Simulation summary

orthorhombic perovskite ZnGeO<sub>3</sub>, Mg<sub>Ge</sub> defect, 1 out of 8 / HSE06 (remark: doubtful: it includes the strain energy of another functional's geometry) / substitutional energy: 2.71 eV